Computed values

Si-doped layered hexagonal Al₀.₇₅Sc₀.₂₅N with charge-compensating cation vacancies (Si on 6.25%, vacancies on 2.08% of cation sites), layers held flat, 0 GPa, Al₃₂Sc₁₂Si₃N₄₈ quasirandom supercell, single configuration | r²SCAN+rVV10 | average effective coordination number of N 4.3 | mean N bond length 1.973 Å
AlN (wurtzite), Ca content 8.33% and Ti content 8.33% of cation sites, (0001) film, εxx = εyy = -2%, single SQS cell (Al₄₀Ca₄Ti₄N₄₈) | r²SCAN+rVV10 | average effective coordination number of N 3.7 | mean N bond length 1.888 Å
Al₀.₈₃Sc₀.₁₇N in the flat-layer P6_3/mmc-type hexagonal structure (planarity imposed), 4.17% of cation sites occupied by Y, 0 GPa, Al₃₈Sc₈Y₂N₄₈ quasirandom supercell, single configuration | r²SCAN+rVV10 | average effective coordination number of N 4.5 | mean N bond length 1.991 Å
Ga₀.₇₅Sc₀.₂₅N in the flat-layer P6_3/mmc-type hexagonal structure (planarity imposed), 8.33% of cation sites occupied by In, 0 GPa, Ga₃₂Sc₁₂In₄N₄₈ quasirandom supercell, single configuration | r²SCAN+rVV10 | average effective coordination number of N 4.0 | mean N bond length 2.031 Å